Computed values

| compound | case | theory | remark | mass-weighted displacement ΔQ between the charge states (0/-1) [amu^½ Å] | largest displacement of an atom between the charge states (0/-1) [Å] |
|---|---|---|---|---|---|
| 2H-MoS2 | V(Mo), net spin moment: 0 μB for charge 0, 1 μB for charge -1 | DD-r2SCAN | the spin is unsure; may be a broken-symmetry spin state | 0.48 | 0.03 |